LuPO₄ (lutetium phosphate) (space group P4/nbm) was studied in r2SCAN+D3(BJ), where its relative permittivity εr (electronic contribution, averaged over directions) equals 3.494, its long-wavelength refractive index n∞ averaged over polarisation directions equals 1.869 and its optical birefringence (extraordinary minus ordinary) equals -0.015. When LuPO4 (I41/amd) is measured, the refractive index is 1.675 (at 589 nm, in the basal plane).
MgAgI3 (space group R-3) was studied in r2SCAN+D3(BJ), where its calculated band-gap energy equals 3.29 eV.
ZnHg₃S₃Te (space group R3m) was studied in Stillinger-Weber (force field), where its modulus of rigidity (Hill average) equals 23.25 GPa, its Young's modulus E in the Hill approximation equals 62.37 GPa, its elastic stiffness constant C11 equals 98.17 GPa, its elastic stiffness constant C12 equals 50.99 GPa, its elastic stiffness constant C13 equals 46.80 GPa and its elastic stiffness constant C33 equals 104.9 GPa.
Cd2SiTe4 (space group I-42m) was studied in DFT-PBEsol, where its ε(0) equals 11.5.
Sr₆AsP₃ (space group Cm) was studied in DFT-PBEsol, where its formation energy from the elements equals -1.07 eV atom⁻¹.
Within DFT-HSE06, NiPt₂Fe (space group P4/mmm) (uniaxial strain ∥ [001]: -2.25%, transverse dimensions constant) is found to have a calculated band-gap energy of 0.00 eV.
Within r2SCAN+D3(BJ), PtSnS₄ (space group P3̄m1) (+4.5% axial strain in the [11̄00] direction) is found to have a strain energy per atom of 18.55 meV per atom and a longitudinal stress in uniaxial tension (+) or compression (−) of 6.395 GPa.
Within DFT-HSE06, MoTiP₂ (space group P3̄m1) is found to have a density of states within about 0.2 eV of the Fermi energy of 0.315 states/eV per atom and an average electron speed at the Fermi level of 4.383 10⁵ m/s.
Within DFT-HSE06, Na₂KP (space group Fm3̄m) is found to have a formation energy from the elements of -0.31 eV atom⁻¹.
Within vdW-DF3-opt1, BaWF6 (space group Fm-3m) is found to have a mean atomic volume of 23.5 A^3/atom.
Within r2SCAN+rVV10, MgGa3O (space group Pm-3m) is found to have a density of states within about 0.2 eV of the Fermi energy of 0.408 states/eV per atom.
InRbCs₂F₄ (space group P2/m) was studied in DFT-r2SCAN, where its lowest optical-branch frequency at the BZ center (negative for an imaginary mode) equals -94.48 cm-1.